First-principles data

According to DFT-r2SCAN, SnGe2Si5 [Pm] has a mixing enthalpy with respect to Pm Sn$_3$Si$_5$ and Pm Ge$_3$Si$_5$ of 16.99 meV per atom.